Within r²SCAN+rVV10, MoCl5 adsorbed on bare β-Ga2O3(010) (coverage 0.73 per nm², intact) (remark: partly dissociated, with a bond stretched by over 18%; the gap nearly closes, so it's sensitive to the cell and method; the surface is metastable, as it has a lower form; at best metastable, as a reacted form is lower in r2SCAN+rVV10; a bond of the surface opens) is found to have an E_def,surf of 2.56 eV, a deformation energy of the adsorbate of 2.36 eV, an interaction energy of adsorbate and substrate frozen in their adsorbed geometries of -8.78 eV, a nonlocal dispersion contribution to the adsorption energy of -0.62 eV, a change in zero-point vibrational energy on adsorption of 0.04 eV and a maximum harmonic frequency of the adsorbate of 739 cm⁻¹.

Within r²SCAN+rVV10, GaMe3 adsorbed on fluorinated monoclinic ZrO2(001), with 7.5 bridging F per nm² (molecular adsorbate, areal density 0.93 nm⁻²) is found to have an E_def,surf of 0.37 eV, a deformation energy of the adsorbate of 0.63 eV, an interaction energy of adsorbate and substrate frozen in their adsorbed geometries of -2.06 eV and a nonlocal dispersion contribution to the adsorption energy of -0.41 eV.

Within r²SCAN+rVV10, Ti(OiPr)4 adsorbed on bare Cu2O(111) (coverage 0.81 per nm², intact) is found to have an E_def,surf of 1.02 eV, a deformation energy of the adsorbate of 1.99 eV, an interaction energy of adsorbate and substrate frozen in their adsorbed geometries of -6.38 eV and a nonlocal dispersion contribution to the adsorption energy of -1.23 eV.

Within r²SCAN+rVV10, N(SiH3)3 on a clean In0.5Ga0.5As(110) surface (molecular adsorbate, areal density 0.69 nm⁻²) (remark: the alloy is an ordered stand-in) is found to have an E_def,surf of 0.04 eV, a deformation energy of the adsorbate of 0.07 eV, an interaction energy of adsorbate and substrate frozen in their adsorbed geometries of -0.88 eV and a nonlocal dispersion contribution to the adsorption energy of -0.37 eV.

Pt(MeCp)Me3 adsorbed on a free monolayer of WSe2 (coverage 0.66 per nm², intact) was studied in r²SCAN+rVV10, where its E_def,surf equals 0.00 eV, its deformation energy of the adsorbate equals 0.01 eV, its interaction energy of adsorbate and substrate frozen in their adsorbed geometries equals -0.57 eV and its nonlocal dispersion contribution to the adsorption energy equals -0.47 eV.

SiHMe3 adsorbed on Ge(100)-(2×1), with one OH and one H on each dimer, and every OH on the same side of the row (molecular adsorbate, areal density 0.78 nm⁻²) was studied in r²SCAN+rVV10 (remark: at best metastable, as a reacted form is lower in r2SCAN+rVV10), where its E_def,surf equals 0.04 eV, its deformation energy of the adsorbate equals 0.01 eV, its interaction energy of adsorbate and substrate frozen in their adsorbed geometries equals -0.46 eV and its nonlocal dispersion contribution to the adsorption energy equals -0.27 eV.

Within r²SCAN+rVV10, AsH3 adsorbed on the clean m-HfO2(001) surface (molecular adsorbate, areal density 0.95 nm⁻²) (remark: the surface is metastable, as it has a lower form) is found to have an E_def,surf of 0.10 eV, a deformation energy of the adsorbate of 0.07 eV, an interaction energy of adsorbate and substrate frozen in their adsorbed geometries of -0.99 eV, a nonlocal dispersion contribution to the adsorption energy of -0.22 eV, a change in zero-point vibrational energy on adsorption of 0.07 eV and a maximum harmonic frequency of the adsorbate of 2293 cm⁻¹.

Within r²SCAN+rVV10, BCl3 on α-cristobalite SiO2(101) with 4.9 Si-H/nm² (molecular adsorbate, areal density 0.61 nm⁻²) is found to have an E_def,surf of 0.00 eV, a deformation energy of the adsorbate of 0.00 eV, an interaction energy of adsorbate and substrate frozen in their adsorbed geometries of -0.31 eV, a nonlocal dispersion contribution to the adsorption energy of -0.21 eV, a change in zero-point vibrational energy on adsorption of 0.01 eV and a maximum harmonic frequency of the adsorbate of 949 cm⁻¹.

SiH3(NiPr2) on fluorinated bixbyite In2O3(111) (3.4 bridging F/nm²) (molecular adsorbate, areal density 0.56 nm⁻²) was studied in r²SCAN+rVV10 (remark: at best metastable, as a reacted form is lower in r2SCAN+rVV10; a bond of the surface opens), where its E_def,surf equals 0.47 eV, its deformation energy of the adsorbate equals 0.65 eV, its interaction energy of adsorbate and substrate frozen in their adsorbed geometries equals -2.26 eV and its nonlocal dispersion contribution to the adsorption energy equals -0.63 eV.

SiMe3Cl adsorbed on Si(111), with one OH on each top Si atom (molecular adsorbate, areal density 0.87 nm⁻²) was studied in r²SCAN+rVV10 (remark: an idealized termination), where its E_def,surf equals 0.04 eV, its deformation energy of the adsorbate equals 0.02 eV, its interaction energy of adsorbate and substrate frozen in their adsorbed geometries equals -0.48 eV and its nonlocal dispersion contribution to the adsorption energy equals -0.26 eV.

Within r²SCAN+rVV10, GaMe3 adsorbed on GaN(0001), with H on three in four of the top Ga atoms (coverage 0.95 per nm², intact) (remark: the slab has an unscreened polarization field; at best metastable, as a reacted form is lower in r2SCAN+rVV10; a bond of the surface opens) is found to have an E_def,surf of 0.97 eV, a deformation energy of the adsorbate of 1.55 eV, an interaction energy of adsorbate and substrate frozen in their adsorbed geometries of -3.76 eV and a nonlocal dispersion contribution to the adsorption energy of -0.50 eV.

Within r²SCAN+rVV10, the MoO2Cl2 adsorption complex on clean Cu(110) (molecular adsorbate, areal density 0.93 nm⁻²) (remark: partly dissociated, with a bond stretched by over 18%; at best metastable, as a reacted form is lower in r2SCAN+rVV10) is found to have an E_def,surf of 0.22 eV, a deformation energy of the adsorbate of 4.93 eV, an interaction energy of adsorbate and substrate frozen in their adsorbed geometries of -8.05 eV, a nonlocal dispersion contribution to the adsorption energy of -0.63 eV, a change in zero-point vibrational energy on adsorption of 0.00 eV and a maximum harmonic frequency of the adsorbate of 825 cm⁻¹.

Within r²SCAN+rVV10, the WF6/IrO2(110) adsorption system with a bare substrate (molecular adsorbate, areal density 0.83 nm⁻²) (remark: partly dissociated, with a bond stretched by over 18%; the thin slab distorts) is found to have an E_def,surf of 0.40 eV, a deformation energy of the adsorbate of 3.76 eV, an interaction energy of adsorbate and substrate frozen in their adsorbed geometries of -6.09 eV and a nonlocal dispersion contribution to the adsorption energy of -0.48 eV.

Within r²SCAN+rVV10, ZnEt2 adsorbed on hydroxylated α-Al2O3(1-102), with 4.1 terminal OH and 4.1 bridging OH per nm² (molecular adsorbate, areal density 0.82 nm⁻²) is found to have an E_def,surf of 1.38 eV, a deformation energy of the adsorbate of 1.83 eV, an interaction energy of adsorbate and substrate frozen in their adsorbed geometries of -4.67 eV and a nonlocal dispersion contribution to the adsorption energy of -0.56 eV.

Within r²SCAN+rVV10, HBr adsorbed on clean zinc-blende ZnS(110) (molecular adsorbate, areal density 0.82 nm⁻²) (remark: at best metastable, as a reacted form is lower in r2SCAN+rVV10) is found to have an E_def,surf of 0.06 eV, a deformation energy of the adsorbate of 0.00 eV, an interaction energy of adsorbate and substrate frozen in their adsorbed geometries of -0.49 eV, a nonlocal dispersion contribution to the adsorption energy of -0.15 eV, a change in zero-point vibrational energy on adsorption of 0.03 eV and a maximum harmonic frequency of the adsorbate of 2577 cm⁻¹.

Within r²SCAN+rVV10, the enol tautomer of hexafluoroacetylacetone adsorbed on a bare titanium (0001) surface (molecular adsorbate, areal density 0.84 nm⁻²) (remark: the slab's magnetism is unchecked; the slab's magnetism is probably much exaggerated; at best metastable, as a reacted form is lower in r2SCAN+rVV10) is found to have an E_def,surf of 0.44 eV, a deformation energy of the adsorbate of 5.60 eV, an interaction energy of adsorbate and substrate frozen in their adsorbed geometries of -11.57 eV and a nonlocal dispersion contribution to the adsorption energy of -0.73 eV.

C2H4 adsorbate on the Ti-terminated face of bare TiN(111) (molecular adsorbate, areal density 1.08 nm⁻²) was studied in r²SCAN+rVV10 (remark: the slab's magnetism is unchecked; the slab's magnetism is probably much exaggerated; at best metastable, as a reacted form is lower in r2SCAN+rVV10), where its E_def,surf equals 0.11 eV, its deformation energy of the adsorbate equals 3.48 eV, its interaction energy of adsorbate and substrate frozen in their adsorbed geometries equals -6.29 eV, its nonlocal dispersion contribution to the adsorption energy equals -0.28 eV, its change in zero-point vibrational energy on adsorption equals -0.05 eV and its maximum harmonic frequency of the adsorbate equals 3078 cm⁻¹.

Within r²SCAN+rVV10, SF6 on the clean rutile SnO2(110) surface (molecular adsorbate, areal density 0.78 nm⁻²) is found to have an E_def,surf of 0.02 eV, a deformation energy of the adsorbate of 0.06 eV, an interaction energy of adsorbate and substrate frozen in their adsorbed geometries of -0.61 eV and a nonlocal dispersion contribution to the adsorption energy of -0.30 eV.

MeOH adsorbed on bare diamond(100), with symmetric dimers (2×1) (molecular adsorbate, areal density 0.99 nm⁻²) was studied in r²SCAN+rVV10 (remark: a lower magnetic state wasn't used; at best metastable, as a reacted form is lower in r2SCAN+rVV10), where its E_def,surf equals 0.01 eV, its deformation energy of the adsorbate equals 0.00 eV, its interaction energy of adsorbate and substrate frozen in their adsorbed geometries equals -0.40 eV, its nonlocal dispersion contribution to the adsorption energy equals -0.20 eV, its change in zero-point vibrational energy on adsorption equals 0.03 eV and its maximum harmonic frequency of the adsorbate equals 3777 cm⁻¹.

Si(OEt)4 adsorbed on bare GaAs(110) (coverage 0.74 per nm², intact) was studied in r²SCAN+rVV10, where its E_def,surf equals 0.32 eV, its deformation energy of the adsorbate equals 0.38 eV, its interaction energy of adsorbate and substrate frozen in their adsorbed geometries equals -2.01 eV and its nonlocal dispersion contribution to the adsorption energy equals -0.70 eV.

SiMe3Cl adsorbed on bare β-Si3N4(10-10) (molecular adsorbate, areal density 0.76 nm⁻²) was studied in r²SCAN+rVV10 (remark: at best metastable, as a reacted form is lower in r2SCAN+rVV10), where its E_def,surf equals 0.44 eV, its deformation energy of the adsorbate equals 0.30 eV, its interaction energy of adsorbate and substrate frozen in their adsorbed geometries equals -2.17 eV and its nonlocal dispersion contribution to the adsorption energy equals -0.35 eV.

Within r²SCAN+rVV10, H2 on the clean rutile TiO2(110) surface (molecular adsorbate, areal density 0.87 nm⁻²) is found to have an E_def,surf of 0.01 eV, a deformation energy of the adsorbate of 0.00 eV, an interaction energy of adsorbate and substrate frozen in their adsorbed geometries of -0.21 eV, a nonlocal dispersion contribution to the adsorption energy of -0.06 eV, a change in zero-point vibrational energy on adsorption of 0.10 eV and a maximum harmonic frequency of the adsorbate of 4282 cm⁻¹.

Within r²SCAN+rVV10, GaMe3 adsorbed on hydroxylated MgO(111), with 13.1 bridging OH per nm² (molecular adsorbate, areal density 1.09 nm⁻²) is found to have an E_def,surf of 0.56 eV, a deformation energy of the adsorbate of 0.55 eV, an interaction energy of adsorbate and substrate frozen in their adsorbed geometries of -2.21 eV and a nonlocal dispersion contribution to the adsorption energy of -0.36 eV.

CH4 adsorbed on fluorinated wurtzite ZnO(0001), with 5.6 bridging F per nm² (molecular adsorbate, areal density 0.92 nm⁻²) was studied in r²SCAN+rVV10 (remark: the slab has an unscreened polarization field), where its E_def,surf equals 0.01 eV, its deformation energy of the adsorbate equals 0.01 eV, its interaction energy of adsorbate and substrate frozen in their adsorbed geometries equals -0.37 eV, its nonlocal dispersion contribution to the adsorption energy equals -0.14 eV, its change in zero-point vibrational energy on adsorption equals 0.03 eV and its maximum harmonic frequency of the adsorbate equals 3134 cm⁻¹.

Within r²SCAN+rVV10, ruthenocene on clean Ru(0001) (molecular adsorbate, areal density 0.99 nm⁻²) (remark: partly dissociated, with a bond stretched by over 18%) is found to have an E_def,surf of 0.31 eV.

Within r²SCAN+rVV10, NiCp2 adsorbed on bare Rh(111) (molecular adsorbate, areal density 1.01 nm⁻²) (remark: partly dissociated, with a bond stretched by over 18%) is found to have an E_def,surf of 0.76 eV.

SiH3(NMe2) adsorbed on bare WC(0001), ending in W (coverage 1.14 per nm², intact) was studied in r²SCAN+rVV10, where its E_def,surf equals 0.14 eV, its deformation energy of the adsorbate equals 1.83 eV, its interaction energy of adsorbate and substrate frozen in their adsorbed geometries equals -5.62 eV and its nonlocal dispersion contribution to the adsorption energy equals -0.60 eV.